Task: estimate the r²SCAN+rVV10 result for polar orthorhombic HfO2 (space group 29) with cation-site Ba at 6.25% and compensating O vacancies on 3.12% of the O sublattice (+2% biaxially strained (111) film, disorder represented by a single Hf30Ba2O62 SQS, concerted polarization flip along the tetragonal pathway) (remark: not checked against measurements; the tetragonal structure is distorted; the reversed state isn't stable).
Answer: barrier to the t-phase 34.1 meV per formula unit